DFT results

| compound | case | method | remark | C_Q (e²qQ/h) of ¹¹⁵In [MHz] | EFG asymmetry parameter η |
|---|---|---|---|---|---|
| non-crystalline InGaZnO4 formed by cooling at 3 kelvin per picosecond | In atom (bonded to 5 O at 2.05 to 2.27 Å), melt-quench model no. 8, without defects | r2SCAN | such values missed their lab check, which had only other elements; a learned potential made the glass | 384 | 0.26 |